Calculated properties

DFT-r2SCAN run on Nb5TiC3N3 (space group P3m1) finished: density ρ = 7.388 g/cm3, nearest-neighbor distance averaged over all atoms = 2.222 Å, a-axis lattice constant = 3.000 Å, lattice constant c = 17.03 Å, average of the 6 shortest interatomic distances from the Ti site = 2.220 Å
DFT-r2SCAN run on Ta4Al3 (space group I4/mmm) finished: density ρ = 11.03 g/cm3, nearest-neighbor distance averaged over all atoms = 2.798 Å, a-axis lattice constant = 3.431 Å, lattice constant c = 20.57 Å, average of the 9 shortest interatomic distances from the Ta site = 2.830 Å
DFT-PBEsol run on CdZn3Te4 (space group I-42m) finished: density ρ = 5.781 g/cm3, nearest-neighbor distance averaged over all atoms = 2.650 Å, a-axis lattice constant = 6.177 Å, lattice constant c = 12.33 Å, average of the 4 shortest interatomic distances from the Cd site = 2.793 Å
DFT-PBEsol run on HgBiP (space group R3m) finished: density ρ = 9.383 g/cm3, nearest-neighbor distance averaged over all atoms = 2.814 Å, a-axis lattice constant = 3.914 Å, lattice constant c = 17.63 Å, average of the 3 shortest interatomic distances from the Bi site = 2.735 Å
HSE06+D3 run on C2H8CdI2N4Te2 (space group P21/c) finished: density ρ = 3.361 g/cm3, nearest-neighbor distance averaged over all atoms = 1.437 Å, a-axis lattice constant = 10.83 Å, cell length b = 8.060 Å, lattice constant c = 16.08 Å, conventional unit cell angle β = 92.83 °
DFT-HSE06 run on Pb2I3Br (space group P-3m1) finished: density ρ = 6.590 g/cm3, nearest-neighbor distance averaged over all atoms = 3.367 Å, a-axis lattice constant = 5.644 Å, lattice constant c = 7.991 Å, average of the 11 shortest interatomic distances from the Pb site = 3.686 Å
DFT-r2SCAN run on WTa2Si2C5 (space group R3m) finished: density ρ = 8.895 g/cm3, nearest-neighbor distance averaged over all atoms = 1.972 Å, a-axis lattice constant = 3.194 Å, lattice constant c = 41.97 Å, average of the 4 shortest interatomic distances from the Ta site = 2.067 Å
DFT-r2SCAN run on Cd2HgSeTe2 (space group Imm2) finished: density ρ = 7.880 g/cm3, nearest-neighbor distance averaged over all atoms = 2.907 Å, a-axis lattice constant = 4.204 Å, cell length b = 5.925 Å, lattice constant c = 12.85 Å, average of the 6 shortest interatomic distances from the Cd site = 2.979 Å
DFT-r2SCAN run on BaSrCrSnO6 (space group F-43m), (001) plane strained biaxially by -1.5% finished: density ρ = 6.503 g/cm3, nearest-neighbor distance averaged over all atoms = 2.106 Å, shortest bond length from Sn to its first coordination sphere = 2.043 Å, first-shell Sn bond distance (max.) = 2.054 Å, strain along the (001) plane normal = 1.731 %
DFT-r2SCAN run on CaPdPb4 (space group Cmcm) finished: density ρ = 9.701 g/cm3, nearest-neighbor distance averaged over all atoms = 2.992 Å, a-axis lattice constant = 4.681 Å, cell length b = 18.64 Å, lattice constant c = 7.651 Å, average first-shell bond length around the Pb site = 3.318 Å
DFT-r2SCAN run on Ba2MnNbO6 (space group Fm-3m), alternating spin-up and spin-down (111) planes finished: density ρ = 6.484 g/cm3, nearest-neighbor distance averaged over all atoms = 2.178 Å
DFT-r2SCAN run on MgYRh2Si2 (space group P-3m1) finished: density ρ = 6.190 g/cm3, nearest-neighbor distance averaged over all atoms = 2.576 Å, a-axis lattice constant = 4.179 Å, lattice constant c = 6.654 Å, average of the 4 shortest interatomic distances from the Si site = 2.468 Å
DFT-HSE06 run on MgTa2S4 (space group Pnnm) finished: density ρ = 6.904 g/cm3, nearest-neighbor distance averaged over all atoms = 2.467 Å, a-axis lattice constant = 5.729 Å, cell length b = 12.93 Å, lattice constant c = 3.340 Å, average of the 6 shortest interatomic distances from the Ta site = 2.478 Å
DFT-PBEsol run on Sn4CdTe5 (space group I4) finished: density ρ = 6.788 g/cm3, nearest-neighbor distance averaged over all atoms = 3.061 Å, a-axis lattice constant = 9.815 Å, lattice constant c = 6.222 Å, average of the 6 shortest interatomic distances from the Cd site = 3.056 Å
DFT-PBEsol run on GaAl3Sb4 (space group P-43m) finished: density ρ = 4.539 g/cm3, nearest-neighbor distance averaged over all atoms = 2.661 Å, a-axis lattice constant = 6.156 Å, average of the 4 shortest interatomic distances from the Sb site = 2.666 Å
DFT-r2SCAN run on Cd3P2O8 (space group P-1) finished: density ρ = 5.100 g/cm3, nearest-neighbor distance averaged over all atoms = 1.699 Å, a-axis lattice constant = 5.249 Å, cell length b = 5.335 Å, lattice constant c = 6.876 Å, average of the 4 shortest interatomic distances from the Cd site = 2.244 Å; vs measured: Cd3P2O8 (P21/c): density 5.17 g/cm³